Simulation summary

With HSE06 on r²SCAN geometries, we obtain for a Zn atom (bonded to 4 O; 2.45 Å from the defect) at interstitial H (charge +1; as a hydroxyl; nearest metals Zn at 2.5 Å, In at 2.7 Å, Ga at 3.2 Å, Ga at 3.4 Å and Zn at 3.5 Å) in amorphous InGaZnO4 of low density (5.24 g/cm³) (remark: such values missed their lab check; a learned potential made the glass) a ⁶⁷Zn C_Q of 20.8 MHz.